{"compound": "a-InGaZnO4 cooled at a rate of 3 × 10¹² K/s", "system": "O atom (bonded to 2 In and 1 Ga; to 2 In, 1 Ga and 1 Zn without the defect; 3.16 Å from the defect) at an O vacancy holding one H (charge +1; as H on metal; the missing O was bonded to 1 In, 1 Ga and 2 Zn; nearest metals Zn at 1.7 Å, Zn at 1.8 Å, Ga at 2.1 Å, In at 3.0 Å and Zn at 3.2 Å)", "method": "LAK on r2SCAN geometries", "remark": "such values missed their lab check; a learned potential made the glass; includes a lasting rearrangement of the glass", "quadrupole coupling C_Q of ¹⁷O [MHz]": 4.22}